{"compound": "ordered MoS1.5Se0.5", "space_group": "Pmn21", "method": "PET-MAD-S 1.6+D3(BJ) (machine-learned potential)", "energy relative to the Pmm2 order [meV/atom]": -1.086}
{"compound": "BaSrTi2O6", "space_group": "P4/mmm", "method": "HSE06 hybrid DFT", "remark": "doubtful: it includes the strain energy of another functional's geometry", "energy relative to the Pmm2 order [meV/atom]": 9.526}
{"compound": "ordered Cd0.5Zn0.5Se0.5Te0.5", "space_group": "Pm", "method": "SevenNet-0 (machine-learned potential)", "energy relative to the Pmm2 order [meV/atom]": 6.068}